Calculated properties

Compound	System	Theory	Remark	Result
SrTiO3 (perovskite, 8 f.u. cell, 1 Zn in place of Sr)	stress-free, space group Amm2	r²SCAN+rVV10	not checked against measurements	ECoN(Zn) 5; largest zinc shift from the ideal position 1.01 Å; average distance from Ti to its bonded neighbors 1.938 Å; shortest Ti–ligand distance 1.832 Å; ECoN(Ti) 5.5; largest titanium shift from the ideal position 0.22 Å
wurtzite-type ZnO with lithium substituted on 25% and scandium on 25% of the cation sites	σ = 0, single SQS configuration, Zn24Li12Sc12O48	r²SCAN+rVV10	-	ECN of Zn 3.9; mean bond length at Zn sites 1.979 Å; ECN of Li 3.6; mean bond length at Li sites 1.966 Å; ECN of Sc 4.4; mean bond length at Sc sites 2.025 Å
wurtzite ZnO with Be on 33.3% of the cation sites	stress-free, one quasi-random Zn32Be16O48 cell	r²SCAN+rVV10	-	ECN of Zn 4.0; mean bond length at Zn sites 1.956 Å; ECN of Be 3.8; mean bond length at Be sites 1.675 Å; ECN of O 3.3; mean bond length at O sites 1.803 Å
layered hexagonal ZnO doped with 4.17 cat% Cd, held flat	σ = 0, single SQS configuration, Zn46Cd2O48	r²SCAN+rVV10	-	ECN of Zn 4.4; mean bond length at Zn sites 2.025 Å; ECN of Cd 4.8; mean bond length at Cd sites 2.204 Å; ECN of O 4.4; mean bond length at O sites 2.030 Å
tetragonal (P42/nmc) Hf0.5Zr0.5O2 with Zn on 3.12% of the cation sites and compensating vacancies on 1.56% of the O sites	stress-free, one quasi-random Zr16Hf15ZnO63 cell	r²SCAN+rVV10	-	ECN of Zn 3.6; mean bond length at Zn sites 1.970 Å; ECN of Hf 6.5; mean bond length at Hf sites 2.131 Å; ECN of Zr 6.6; mean bond length at Zr sites 2.152 Å
P42/nmc tetragonal ZrO2, Zn on 3.12% of cation sites, compensating O vacancies on 1.56% of O sites	coherent with the (001) plane of the polar phase at 0% biaxial strain, in its own most stable orientation, one SQS supercell (Zr31ZnO63)	r²SCAN+rVV10	-	ECN of Zn 3.7; mean bond length at Zn sites 1.972 Å; ECN of Zr 6.4; mean bond length at Zr sites 2.146 Å; ECN of O 3.2; mean bond length at O sites 2.141 Å
layered hexagonal (held flat) ZnO with uncompensated vacancies on 2.08% of the O sites	supercell of Zn48O47, σ_ij = 0 for all components	r²SCAN+rVV10	-	ECN of Zn 4.3; mean bond length at Zn sites 2.024 Å; ECN of O 4.4; mean bond length at O sites 2.022 Å
wurtzite-type ZnO with lithium substituted on 8.33% and boron on 8.33% of the cation sites	σ = 0, single SQS configuration, Zn40Li4B4O48	r²SCAN+rVV10	-	ECN of Zn 3.8; mean bond length at Zn sites 1.957 Å; ECN of Li 3.9; mean bond length at Li sites 1.939 Å; ECN of B 3.2; mean bond length at B sites 1.420 Å
anatase polymorph of TiO2 with 2 O-site vacancies and substitution of 2 Ti by Zn per 8 formula units	most favorable arrangement found, P21 symmetry, no external stress	r²SCAN+rVV10	not checked against measurements; the anatase cell is probably only metastable; the anatase cell is partly reconstructed	ECoN(Zn) 4.5; largest zinc shift from the ideal position 1.24 Å; largest oxygen shift from the ideal position 1.26 Å
NaCl-type ZnO with Mg substituting 25% of the cations	σ = 0, single SQS configuration, Zn36Mg12O48	r²SCAN+rVV10	-	ECN of Zn 6.0; mean bond length at Zn sites 2.126 Å; ECN of Mg 6.0; mean bond length at Mg sites 2.103 Å; ECN of O 6.0; mean bond length at O sites 2.120 Å
wurtzite ZnO with 50% Mg on the cation sublattice	(0001) film, equibiaxial strain -1%, one SQS realization, cell contents Zn24Mg24O48	r²SCAN+rVV10	-	ECN of Zn 4.0; mean bond length at Zn sites 1.967 Å; ECN of Mg 4.0; mean bond length at Mg sites 1.956 Å; ECN of O 4.0; mean bond length at O sites 1.961 Å
rutile TiO2 with 1 Zn for Ti and 1 O vacancy in 12 formula units	lowest arrangement found, stress-free, space group Pm	r²SCAN+rVV10	not checked against measurements	ECoN(Zn) 5; largest zinc shift from the ideal position 0.12 Å; largest oxygen shift from the ideal position 0.17 Å
ZnO with dual cation substitution by Li (8.33%) and Ga (8.33%) in the layered-hexagonal (h-BN-type) phase, layers held planar	σ = 0, single SQS configuration, Zn40Li4Ga4O48	r²SCAN+rVV10	-	ECN of Zn 4.4; mean bond length at Zn sites 2.019 Å; ECN of Li 4.0; mean bond length at Li sites 2.008 Å; ECN of Ga 4.6; mean bond length at Ga sites 1.922 Å
wurtzite ZnO with 8.33% Ca on the cation sublattice	σ = 0, single SQS configuration, Zn44Ca4O48	r²SCAN+rVV10	-	ECN of Zn 4.0; mean bond length at Zn sites 1.971 Å; ECN of Ca 4.0; mean bond length at Ca sites 2.199 Å; ECN of O 3.9; mean bond length at O sites 1.979 Å
wurtzite ZnO with Ca on 25% of the cation sites	stress-free, one quasi-random Zn36Ca12O48 cell	r²SCAN+rVV10	-	ECN of Zn 4.0; mean bond length at Zn sites 1.978 Å; ECN of Ca 4.1; mean bond length at Ca sites 2.221 Å; ECN of O 3.7; mean bond length at O sites 2.011 Å
P42/nmc tetragonal ZrO2, Zn on 9.38% of cation sites, compensating O vacancies on 4.69% of O sites	σ = 0, single SQS configuration, Zr29Zn3O61	r²SCAN+rVV10	the tetragonal cell is distorted, and is tetragonal only on average	ECN of Zn 4.3; mean bond length at Zn sites 2.016 Å; ECN of Zr 6.6; mean bond length at Zr sites 2.143 Å; ECN of O 3.4; mean bond length at O sites 2.136 Å
wurtzite-type Zn0.67Mg0.33O containing Y at 4.17% of cation sites and charge-balancing cation vacancies at 2.08% of cation sites	σ = 0, single SQS configuration, Zn29Mg16Y2O48	r²SCAN+rVV10	-	ECN of Zn 4.0; mean bond length at Zn sites 1.971 Å; ECN of Mg 4.0; mean bond length at Mg sites 1.969 Å; ECN of Y 4.3; mean bond length at Y sites 2.172 Å
layered hexagonal ZnO doped with 33.3 cat% Mg, held flat	in-plane lattice fixed to that of wurtzite (0001) at +3% biaxial strain, one Zn32Mg16O48 special quasirandom structure	r²SCAN+rVV10	-	ECN of Zn 3.9; mean bond length at Zn sites 1.969 Å; ECN of Mg 4.4; mean bond length at Mg sites 1.981 Å; ECN of O 4.1; mean bond length at O sites 1.974 Å
layered hexagonal (held flat) ZnO with Be on 25% of the cation sites	stress-free, one quasi-random Zn36Be12O48 cell	r²SCAN+rVV10	-	ECN of Zn 4.0; mean bond length at Zn sites 1.980 Å; ECN of Be 3.0; mean bond length at Be sites 1.608 Å; ECN of O 2.8; mean bond length at O sites 1.793 Å
wurtzite-type ZnO with lithium substituted on 4.17% and indium on 4.17% of the cation sites	σ = 0, single SQS configuration, Zn44Li2In2O48	r²SCAN+rVV10	-	ECN of Zn 4.0; mean bond length at Zn sites 1.966 Å; ECN of Li 4.0; mean bond length at Li sites 1.969 Å; ECN of In 4.0; mean bond length at In sites 2.058 Å
wurtzite ZnO with Na on 4.17% of the cation sites and Al on 4.17% of the cation sites	stress-free, one quasi-random Zn44Na2Al2O48 cell	r²SCAN+rVV10	-	ECN of Zn 4.0; mean bond length at Zn sites 1.966 Å; ECN of Na 4.0; mean bond length at Na sites 2.185 Å; ECN of Al 4.0; mean bond length at Al sites 1.787 Å
NaCl-type Zn0.67Mg0.33O with Sr substituting 8.33% of the cations	σ = 0, single SQS configuration, Zn28Mg16Sr4O48	r²SCAN+rVV10	-	ECN of Zn 5.7; mean bond length at Zn sites 2.138 Å; ECN of Mg 5.8; mean bond length at Mg sites 2.112 Å; ECN of Sr 6.0; mean bond length at Sr sites 2.358 Å
wurtzite ZnO with Be on 8.33% of the cation sites	stress-free, one quasi-random Zn44Be4O48 cell	r²SCAN+rVV10	-	ECN of Zn 4.0; mean bond length at Zn sites 1.964 Å; ECN of Be 4.0; mean bond length at Be sites 1.689 Å; ECN of O 3.8; mean bond length at O sites 1.921 Å
wurtzite ZnO with 4.17% Ca on the cation sublattice	σ = 0, single SQS configuration, Zn46Ca2O48	r²SCAN+rVV10	-	ECN of Zn 4.0; mean bond length at Zn sites 1.969 Å; ECN of Ca 4.0; mean bond length at Ca sites 2.192 Å; ECN of O 3.9; mean bond length at O sites 1.973 Å